Simulation summary

## TiBr2 [P-3m1]
r2SCAN+D3 results
spin contribution to the Ti magnetic moment: 1.51 μ_B